Calculated properties

DFT (PBEsol) gives Ba(N3)F [P63/mmc] (window: 80 400) a wavenumber of the most intense Raman band in the 80–400 cm⁻¹ region of 122 cm⁻¹, an absolute Raman efficiency of the dominant line in the 80–400 cm⁻¹ window of 1462.7 10⁻⁹ per cm and steradian, a combined scattering efficiency of all Raman peaks from 80 to 400 cm⁻¹ (longitudinal optical phonons omitted) of 1494.6 10⁻⁹ per cm and steradian, a Raman peak area ratio A(strongest, 80–400 cm⁻¹)/A(total above 50 cm⁻¹) for non-LO modes of 91 % and a highest Γ-point phonon frequency without LO–TO splitting of 2206 cm⁻¹.